Calculated properties

Crystal  Space group  System  Theory  Atomic volume [Å^3/atom]
GeV3C3Sn  Pmm2  at p = 6 GPa  PBEsol  13.7
Ti3Mo3C5  Cm  -  PET-OMAD-S (machine-learned potential)  10.8